DFT results

bixbyite diindium trioxide (Ia-3, no. 206), substitutional phosphorus on the indium site, lowest-energy configuration for each charge state
functional: DD-r²SCAN
remark: not checked against measurements
charge-state +2 relaxation volume, Fermi level pinned to the valence band edge: -3.0 Å³
Ω_rel for q = +2 with E_F at the conduction-band minimum: 8.4 Å³
minimum dE_f/dε over defect orientations for biaxial tensile strain in the (001) plane, q = +2, E_F at the VBM: -37 meV/%
largest (most positive) strain derivative of the formation energy among defect orientations, (001) biaxial tension, charge state +2, Fermi level at the valence band maximum: 76 meV/%
strain derivative of the defect formation energy for uniaxial stress along [110] (tensile strain positive), charge state +2, E_F at the VBM, minimum over defect orientations: -67 meV/%
maximum strain derivative of the defect formation energy over orientations, uniaxial tension along [110], charge state +2, Fermi level at the VBM: 41 meV/%

monoclinic ZrO2 (P21/c), Cu on Zr's site, in its lowest form at each charge
functional: DD-r²SCAN
remark: the spin is unsure; not checked against measurements
charge-state -1 relaxation volume, Fermi level pinned to the valence band edge: -1.8 Å³
Ω_rel for q = -1 with E_F at the conduction-band minimum: -2.1 Å³
slope of defect formation energy vs. (001) biaxial tensile strain, charge state -1, Fermi level at VBM: -16 meV/%
linear coefficient of E_f(ε) for uniaxial stress in the [100] direction, ε > 0 in tension, charge state -1, ε_F at the VBM: 7 meV/%

θ-Al2O3 (C2/m), vacancy of Al next to a vacancy of O, in its lowest form at each charge
functional: r2SCAN
remark: not checked against measurements
charge-state -1 relaxation volume, Fermi level pinned to the valence band edge: -2.6 Å³
Ω_rel for q = -1 with E_F at the conduction-band minimum: -9.8 Å³
slope of defect formation energy vs. (001) biaxial tensile strain, charge state -1, Fermi level at VBM: 191 meV/%
linear coefficient of E_f(ε) for uniaxial stress in the [100] direction, ε > 0 in tension, charge state -1, ε_F at the VBM: -15 meV/%

germanium (Fd-3m, no. 227), Ga_Ge at the ESF on the (111) plane, charge state 0, with its electron or hole retained, as under heavy doping
functional: r²SCAN (VASP)
defect relaxation volume away from the fault, in the bulk-like region: -0.1 Å³

diamond cubic elemental silicon (Fd-3m, no. 227), arsenic–nitrogen complex (As_{Si}–N_{Si}), lowest-energy configuration for each charge state
functional: r2SCAN
defect relaxation volume for q = 0: -18.6 Å³
rate of change of formation energy with (001) in-plane biaxial tensile strain at charge 0: 142 meV/%
strain derivative of the defect formation energy for uniaxial stress along [110] (tensile strain positive), charge state 0, minimum over defect orientations: -16 meV/%
strain derivative of the defect formation energy for uniaxial stress along [110] (tensile strain positive), charge state 0, maximum over defect orientations: 150 meV/%

rock salt titanium(III) nitride (Fm-3m, no. 225), copper–vacancy complex (Cu_{Ti}–V_{Ti}), in the lowest-energy configuration along its migration path
functional: RPBE
remark: a rival form or path lies close; not checked against measurements
defect relaxation volume: -2.4 Å³

zinc-blende InP (F-43m), vacancy of P next to interstitial H, in its lowest form at each charge
functional: r2SCAN
defect relaxation volume for q = 0: -15.0 Å³
lowest (most negative or least positive) strain derivative of the formation energy among defect orientations, (001) biaxial tension, q = 0: -7 meV/%
maximum dE_f/dε over defect orientations for biaxial tensile strain in the (001) plane, charge state 0: 189 meV/%
strain derivative of the defect formation energy for uniaxial stress along [110] (tensile strain positive), charge state 0, minimum over defect orientations: -4 meV/%
strain derivative of the defect formation energy for uniaxial stress along [110] (tensile strain positive), charge state 0, maximum over defect orientations: 106 meV/%

zincite (zinc monoxide), carbon at an interstitial site, in the lowest-energy configuration along its migration path
functional: HSE06
remark: a rival form or path lies close; not checked against measurements
charge-state +2 relaxation volume, Fermi level pinned to the valence band edge: 23.5 Å³
Ω_rel for q = +2 with E_F at the conduction-band minimum: 28.6 Å³

3C-carborundum (F-43m, no. 216), vacancy–vacancy complex (V_{C}–V_{Si}), lowest-energy configuration for each charge state
functional: HSE06
remark: not checked against measurements
charge-state -1 relaxation volume, Fermi level pinned to the valence band edge: -1.2 Å³
Ω_rel for q = -1 with E_F at the conduction-band minimum: -0.8 Å³
minimum dE_f/dε over defect orientations for biaxial tensile strain in the (001) plane, q = -1, E_F at the VBM: -25 meV/%
largest (most positive) strain derivative of the formation energy among defect orientations, (001) biaxial tension, charge state -1, Fermi level at the valence band maximum: 48 meV/%
strain derivative of the defect formation energy for uniaxial stress along [110] (tensile strain positive), charge state -1, E_F at the VBM, minimum over defect orientations: -21 meV/%
maximum strain derivative of the defect formation energy over orientations, uniaxial tension along [110], charge state -1, Fermi level at the VBM: 53 meV/%

carbon (Fd-3m, no. 227), titanium at an interstitial site, in the lowest-energy configuration along its migration path
functional: HSE06
remark: the same calculation in r2SCAN missed its lab check
defect relaxation volume for q = 0: 20.2 Å³

rhombohedral perovskite lanthanum aluminium oxide, substitutional copper on the aluminum site, lowest-energy configuration for each charge state
functional: HSE06
remark: rough, as the host's stress is far from linear; not checked against measurements
charge-state -1 relaxation volume, Fermi level pinned to the valence band edge: 8.7 Å³
Ω_rel for q = -1 with E_F at the conduction-band minimum: 10.2 Å³

zinc-blende GaAs (F-43m), O on As's site, in its lowest form at each charge
functional: r2SCAN
charge-state +1 relaxation volume, Fermi level pinned to the valence band edge: -13.3 Å³
Ω_rel for q = +1 with E_F at the conduction-band minimum: 4.4 Å³
slope of defect formation energy vs. (001) biaxial tensile strain, charge state +1, Fermi level at VBM: 69 meV/%
strain derivative of the defect formation energy for uniaxial stress along [110] (tensile strain positive), charge state +1, E_F at the VBM, minimum over defect orientations: -2 meV/%
maximum strain derivative of the defect formation energy over orientations, uniaxial tension along [110], charge state +1, Fermi level at the VBM: 69 meV/%

elemental rhodium (Fm-3m, no. 225), substitutional gold
functional: r2SCAN
relaxation volume in a 216-site supercell: 3.8 Å³
shortest defect–Rh distance: 2.73 Å
QTAIM charge of the Au defect atom: -0.27 e

A-type lanthanum sesquioxide, hydrogen at an interstitial site, in the lowest-energy configuration along its migration path
functional: r2SCAN
remark: a rival form or path lies close; not checked against measurements
charge-state +1 relaxation volume, Fermi level pinned to the valence band edge: 5.9 Å³
Ω_rel for q = +1 with E_F at the conduction-band minimum: 6.2 Å³

α-MoSi2 (I4/mmm), Mg on Mo's site
functional: RPBE
remark: not checked against measurements
defect relaxation volume: 6.4 Å³
slope of the defect formation energy versus biaxial strain in the (001) plane (tensile positive): -140 meV/%
formation energy change per unit tensile strain under [100] uniaxial stress: -53 meV/%

hafnon (hafnium(IV) silicate), aluminum at an interstitial site, in the lowest-energy configuration along its migration path
functional: r2SCAN
remark: not checked against measurements
charge-state +3 relaxation volume, Fermi level pinned to the valence band edge: 8.8 Å³
Ω_rel for q = +3 with E_F at the conduction-band minimum: 20.8 Å³

hafnium(IV) oxide (Pca2_1, no. 29), aluminum–nitrogen complex (Al_{Hf}–N_{O}), lowest-energy configuration for each charge state
functional: r2SCAN
remark: not checked against measurements
charge-state +3 relaxation volume, Fermi level pinned to the valence band edge: 2.4 Å³
Ω_rel for q = +3 with E_F at the conduction-band minimum: 7.7 Å³

calcium difluoride (Fm-3m, no. 225), hydrogen–hydrogen complex (H_{i}–H_{i}), lowest-energy configuration for each charge state
functional: r2SCAN
remark: the pair may not be bound; not checked against measurements
charge-state +2 relaxation volume, Fermi level pinned to the valence band edge: 16.2 Å³
Ω_rel for q = +2 with E_F at the conduction-band minimum: 37.7 Å³
minimum dE_f/dε over defect orientations for biaxial tensile strain in the (001) plane, q = +2, E_F at the VBM: -203 meV/%
largest (most positive) strain derivative of the formation energy among defect orientations, (001) biaxial tension, charge state +2, Fermi level at the valence band maximum: -93 meV/%
strain derivative of the defect formation energy for uniaxial stress along [110] (tensile strain positive), charge state +2, E_F at the VBM, minimum over defect orientations: -132 meV/%
maximum strain derivative of the defect formation energy over orientations, uniaxial tension along [110], charge state +2, Fermi level at the VBM: 24 meV/%

zinc blende Si0.5Ge0.5, substitutional yttrium on the silicon site, chemically ordered alloy, most stable configuration at every charge state
functional: DD-r²SCAN
remark: not checked against measurements
charge-state +1 relaxation volume, Fermi level pinned to the valence band edge: 14.1 Å³
Ω_rel for q = +1 with E_F at the conduction-band minimum: 11.4 Å³
minimum dE_f/dε over defect orientations for biaxial tensile strain in the (001) plane, q = +1, E_F at the VBM: -168 meV/%
largest (most positive) strain derivative of the formation energy among defect orientations, (001) biaxial tension, charge state +1, Fermi level at the valence band maximum: -64 meV/%
strain derivative of the defect formation energy for uniaxial stress along [110] (tensile strain positive), charge state +1, E_F at the VBM, minimum over defect orientations: -110 meV/%
maximum strain derivative of the defect formation energy over orientations, uniaxial tension along [110], charge state +1, Fermi level at the VBM: -31 meV/%

wurtzite beryllium monoxide (P6_3mc, no. 186), hydrogen at an interstitial site, lowest-energy configuration for each charge state
functional: r2SCAN
remark: not checked against measurements
charge-state +1 relaxation volume, Fermi level pinned to the valence band edge: 4.6 Å³
Ω_rel for q = +1 with E_F at the conduction-band minimum: 12.5 Å³
slope of defect formation energy vs. (001) biaxial tensile strain, charge state +1, Fermi level at VBM: -20 meV/%
linear coefficient of E_f(ε) for uniaxial stress in the [100] direction, ε > 0 in tension, charge state +1, ε_F at the VBM: -8 meV/%

β-Ga2O3 (C2/m), interstitial N, in its lowest form at each charge
functional: r2SCAN
remark: not checked against measurements
charge-state -1 relaxation volume, Fermi level pinned to the valence band edge: 9.4 Å³
Ω_rel for q = -1 with E_F at the conduction-band minimum: 2.2 Å³
slope of defect formation energy vs. (001) biaxial tensile strain, charge state -1, Fermi level at VBM: -76 meV/%
linear coefficient of E_f(ε) for uniaxial stress in the [100] direction, ε > 0 in tension, charge state -1, ε_F at the VBM: 9 meV/%

beta-Si3N4 (P63/m), P on Si's site, in its lowest form at each charge
functional: DD-r²SCAN
remark: not checked against measurements
charge-state -1 relaxation volume, Fermi level pinned to the valence band edge: 1.9 Å³
Ω_rel for q = -1 with E_F at the conduction-band minimum: -0.3 Å³
slope of defect formation energy vs. (001) biaxial tensile strain, charge state -1, Fermi level at VBM: -167 meV/%
strain derivative of the defect formation energy for uniaxial stress along [100] (tensile strain positive), charge state -1, E_F at the VBM, minimum over defect orientations: -80 meV/%
maximum strain derivative of the defect formation energy over orientations, uniaxial tension along [100], charge state -1, Fermi level at the VBM: 4 meV/%

alpha-quartz silicon(IV) oxide, arsenic–oxygen complex (As_{Si}–O_{i}), lowest-energy configuration for each charge state
functional: HSE06
remark: not checked against measurements
defect relaxation volume for q = 0: 12.6 Å³

CaF2-type cobalt disilicide, copper–vacancy complex (Cu_{Co}–V_{Co}), in the lowest-energy configuration along its migration path
functional: RPBE
remark: a rival form or path lies close; not checked against measurements
defect relaxation volume: -1.3 Å³

NiSi2 (Fm-3m), Sn on Ni's site
functional: r2SCAN
remark: not checked against measurements
defect relaxation volume: 28.0 Å³
slope of the defect formation energy versus biaxial strain in the (001) plane (tensile positive): -173 meV/%
formation energy change per unit tensile strain under [100] uniaxial stress: -51 meV/%

anatase TiO2 (I41/amd), Bi on Ti's site, in its lowest form at each charge
functional: DD-r²SCAN
remark: not checked against measurements
charge-state +1 relaxation volume, Fermi level pinned to the valence band edge: 11.8 Å³
Ω_rel for q = +1 with E_F at the conduction-band minimum: 11.6 Å³
slope of defect formation energy vs. (001) biaxial tensile strain, charge state +1, Fermi level at VBM: -90 meV/%
linear coefficient of E_f(ε) for uniaxial stress in the [100] direction, ε > 0 in tension, charge state +1, ε_F at the VBM: -36 meV/%

gold (Fm-3m, no. 225), Ga substituting for Au at an intrinsic stacking fault (ISF) on (111)
functional: r²SCAN (VASP)
defect relaxation volume away from the fault, in the bulk-like region: -1.3 Å³

B3 aluminium arsenide, aluminum-on-arsenic antisite, lowest-energy configuration for each charge state
functional: DD-r²SCAN
remark: not checked against measurements
charge-state +1 relaxation volume, Fermi level pinned to the valence band edge: 10.9 Å³
Ω_rel for q = +1 with E_F at the conduction-band minimum: 8.0 Å³
slope of defect formation energy vs. (001) biaxial tensile strain, charge state +1, Fermi level at VBM: -56 meV/%
linear coefficient of E_f(ε) for uniaxial stress in the [110] direction, ε > 0 in tension, charge state +1, ε_F at the VBM: -27 meV/%

hcp Co (P63/mmc), Sn on Co's site
functional: PBEsol
remark: the same calculation in RPBE missed its lab check
defect relaxation volume: 8.0 Å³
slope of the defect formation energy versus biaxial strain in the (001) plane (tensile positive): -162 meV/%
formation energy change per unit tensile strain under [100] uniaxial stress: -48 meV/%

HfZrO4 (Pc), interstitial Li, an ordered alloy, in the lowest form on its migration path
functional: r2SCAN
remark: a rival form or path lies close; not checked against measurements
charge-state +1 relaxation volume, Fermi level pinned to the valence band edge: 4.9 Å³
Ω_rel for q = +1 with E_F at the conduction-band minimum: 7.0 Å³

wurtzite gallium mononitride (P6_3mc, no. 186), fluorine–lithium complex (F_{N}–Li_{Ga}), lowest-energy configuration for each charge state
functional: HSEsol
remark: not checked against measurements
charge-state +1 relaxation volume, Fermi level pinned to the valence band edge: 5.5 Å³
Ω_rel for q = +1 with E_F at the conduction-band minimum: 11.4 Å³
slope of defect formation energy vs. (001) biaxial tensile strain, charge state +1, Fermi level at VBM: -177 meV/%
strain derivative of the defect formation energy for uniaxial stress along [100] (tensile strain positive), charge state +1, E_F at the VBM, minimum over defect orientations: -66 meV/%
maximum strain derivative of the defect formation energy over orientations, uniaxial tension along [100], charge state +1, Fermi level at the VBM: -56 meV/%

theta-CuAl2 (I4/mcm), Nb on Cu's site
functional: r2SCAN
remark: not checked against measurements
defect relaxation volume: 14.9 Å³
slope of the defect formation energy versus biaxial strain in the (001) plane (tensile positive): -120 meV/%
formation energy change per unit tensile strain under [100] uniaxial stress: -38 meV/%